First-principles data

| Crystal | Symmetry | Theory | Elastic shear modulus [GPa] | Modulus of elasticity [GPa] |
|---|---|---|---|---|
| Ti4MnGaAl2 | P4/mmm, No. 123 | DFT (r2SCAN) | 57 | 145 |